Simulation summary

## RbLiZnTeS in C222_1, No. 20
rSCAN results
remark: doubtful: it includes the strain energy of another functional's geometry
E_mix (ref. RbLiZnTe2 and RbLiZnS2, both I-4m2): 26.36 meV per atom